reaction of OH⁻ with the SiGe oxide model cluster Ge(OH)2F-OSiH3 in water that breaks the Ge–O bond, 3 additional explicit water molecules, 1 M etchant, associative mechanism / r²SCAN-D4/SMD//B3LYP-D4 (remark: this method missed its lab check; in ωB97M-V/SMD it lies below a neighboring minimum, so is no barrier from that side) / Gibbs energy ΔG of transition state 3 (involving 2 hydrogen transfers) at 25 °C referenced to the reactants at infinite separation -20.3 kJ/mol
aqueous-phase B–O cleavage of the borosilicate glass model BF2–OSi(OH)3 by the HF/H3O⁺ combination, microsolvated by 3 additional H2O, c(preassociated etchant) = 1 mol/L, associative path / ωB97M-V/C-PCM//B3LYP-D4 (remark: this method missed its lab check; no saddle was found, so a constrained structure stands in for it) / Gibbs free energy change from the isolated reactants to transition state 3 (boron–oxygen bond scission) at 25 °C 46.1 kJ/mol
Si–O bond cleavage in SiF3-OSiH3 (a cluster model of SiO2) by OH⁻ in aqueous solution, 4 additional explicit water molecules, 1 M etchant, associative mechanism / LC-ωPBE-D3(BJ)/SMD//B3LYP-D4 (remark: this method missed its lab check; in ωB97M-V/SMD it lies below a neighboring minimum, so is no barrier from that side) / Gibbs energy ΔG of transition state 3 (involving 2 hydrogen transfers) at 25 °C referenced to the reactants at infinite separation -20.2 kJ/mol / TS4 Gibbs energy ΔG referenced to the separate reactants at 25 °C (transfer of hydrogen) -23.9 kJ/mol
Si–O bond cleavage in SiF3-OSi(OH)3 (a cluster model of SiO2) by HF2⁻ in aqueous solution, 2 additional explicit water molecules, 1 M etchant, associative mechanism / r²SCAN-D4/SMD//B3LYP-D4 (remark: this method missed its lab check; in ωB97M-V/SMD it lies below a neighboring minimum, so is no barrier from that side) / Gibbs free energy of TS3 (H transfer) relative to the separated reactants at 25 °C -47.3 kJ/mol
cleavage of the Si-H bond of SiH2(GeH3)-H (a cluster model of SiGe) by OH⁻ with N(CH3)4⁺ in aqueous solution, microsolvated by 3 additional H2O, c(preassociated etchant) = 1 mol/L, associative path / ωB97M-V/C-PCM//B3LYP-D4 (remark: this method missed its lab check; in ωB97M-V/SMD it lies below a neighboring minimum, so is no barrier from that side) / Gibbs free energy of TS3 (H transfer) relative to the separated reactants at 25 °C 35.2 kJ/mol
wet-etch step in which aqueous F⁻ with NH4⁺ cleaves the Si-Si bond of SiH(OH)2-SiH3 (cluster model of Si), microsolvated by 3 additional H2O, c(preassociated etchant) = 1 mol/L, associative path / ωB97M-V/C-PCM//B3LYP-D4 (remark: this method missed its lab check; in ωB97M-V/SMD it lies below a neighboring minimum, so is no barrier from that side) / Gibbs free energy of TS3 (H transfer) relative to the separated reactants at 25 °C 20.9 kJ/mol
the aqueous cleavage of the Ga-As bond of Ga(OH)2(H2O)-AsH2 (a cluster model of GaAs) by HCl, 3 further explicit waters, etchant at 1 mol/L, its parts already together, a path on which the metal first binds the new group / ωB97M-V/C-PCM//B3LYP-D4 (remark: this method missed its lab check; in ωB97M-V/SMD it lies below a neighboring minimum, so is no barrier from that side; includes the metal's uptake of water; the metal may hold too few waters) / Gibbs free energy change from the isolated reactants to transition state 3 (gallium–arsenic bond scission) at 25 °C -27.6 kJ/mol
Si-O bond-breaking step in wet etching of low-k SiCOH (modeled by the Si(CH3)(OH)2-OSiH3 cluster) by HF in water, 2 additional explicit water molecules, 1 M etchant, associative mechanism / r²SCAN-D4/SMD//B3LYP-D4 (remark: this method missed its lab check; in ωB97M-V/SMD it lies below a neighboring minimum, so is no barrier from that side) / Gibbs free energy change from the isolated reactants to transition state 3 (silicon–oxygen bond scission) at 25 °C 43.2 kJ/mol
neutral aqueous hydrolysis of SiF3–N(CH3)2 (a cluster mimicking SiCN) at the Si–N bond, pure water, 3 explicit water molecules added, via the associative pathway / PBE0-D3(BJ)/SMD//B3LYP-D4 (remark: this method missed its lab check; in ωB97M-V/SMD it lies below a neighboring minimum, so is no barrier from that side) / Gibbs energy ΔG of transition state 3 (involving 2 hydrogen transfers) at 25 °C referenced to the reactants at infinite separation 19.2 kJ/mol
aqueous Si-Si bond cleavage of SiHF-Si by F⁻ plus NH4⁺, ten-atom silicon cage capped with H, edge site, as on the (100) face (cluster model), microsolvated by 3 additional H2O, c(preassociated etchant) = 1 mol/L, associative path / PBE0-D3(BJ)/SMD//B3LYP-D4 (remark: this method missed its lab check; in ωB97M-V/SMD it lies below a neighboring minimum, so is no barrier from that side) / Gibbs free energy of TS3 (Si-O bond formation) relative to the separated reactants at 25 °C 65.3 kJ/mol
cleavage of Si-O in Si(OH)3-OB(OH)2 (cluster model for borosilicate glass) by HF alongside H3PO4, in water, microsolvated by 3 additional H2O, c(preassociated etchant) = 1 mol/L, associative path / ωB97M-V/SMD//B3LYP-D4 (remark: this method missed its lab check; in ωB97M-V/SMD it lies below a neighboring minimum, so is no barrier from that side) / Gibbs free energy of TS3 (H transfer) relative to the separated reactants at 25 °C 17.9 kJ/mol / G_rel of the 4th TS (Si–O bond-breaking step, 25 °C, separated reactants as reference) 19.8 kJ/mol
Si–N bond-breaking reaction between HF2⁻ and SiF2-NH in the Si3N4 model ring SiF2NH(SiH2NH)3 under aqueous conditions, 3 additional explicit water molecules, 1 M etchant, associative mechanism / ωB97M-V/SMD//B3LYP-D4 (remark: this method missed its lab check) / Gibbs free energy of TS3 (Si-O bond formation) relative to the separated reactants at 25 °C 20.5 kJ/mol / ΔG of adduct intermediate IM4 with respect to the separate reactants at 25 °C 6.8 kJ/mol / G_rel of TS4 (Si-N scission, H transfer, T = 25 °C, isolated reactants as zero) 14.3 kJ/mol / free energy of the product complex with respect to the isolated reactants at 25 °C -67.5 kJ/mol
Ge–Si bond cleavage in GeH2F-SiH3 (a cluster model of SiGe) by HF2⁻ in aqueous solution, 3 additional explicit water molecules, 1 M etchant, associative mechanism / PBE0-D3(BJ)/SMD//B3LYP-D4 (remark: this method missed its lab check; in ωB97M-V/SMD it lies below a neighboring minimum, so is no barrier from that side) / ΔG‡(TS3) relative to separated reactants (Ge–F formation + 2 H transfers, 25 °C) 147.4 kJ/mol
HF-induced splitting of SiF3-NHBH2 (SiBN model cluster) at its Si–N bond under aqueous conditions, 3 additional explicit water molecules, 1 M etchant, associative mechanism / r²SCAN-D4/SMD//B3LYP-D4 (remark: this method missed its lab check; in ωB97M-V/SMD it lies below a neighboring minimum, so is no barrier from that side) / Gibbs free energy change from the isolated reactants to transition state 3 (silicon–nitrogen bond scission) at 25 °C 17.5 kJ/mol
Si-C bond breaking by aqueous F⁻ etchant on SiC or SiCO (both represented by the SiF3-C(SiH3)3 cluster), 3 additional explicit water molecules, 1 M etchant, associative mechanism / r²SCAN-D4/SMD//B3LYP-D4 (remark: this method missed its lab check; no saddle was found, so a constrained structure stands in for it) / Gibbs energy of the third transition state relative to the separated reactants (Si-C breaks, 25 °C) 63.5 kJ/mol
Si–N bond-breaking reaction of Si(NH2)F2-NHSiH3 (a cluster representing silicon nitride) with HF and HCl in water, microsolvated by 3 additional H2O, c(preassociated etchant) = 1 mol/L, associative path / LC-ωPBE-D3(BJ)/SMD//B3LYP-D4 (remark: this method missed its lab check; in ωB97M-V/SMD it lies below a neighboring minimum, so is no barrier from that side) / Gibbs free energy of TS3 (Si-O bond formation) relative to the separated reactants at 25 °C -45.7 kJ/mol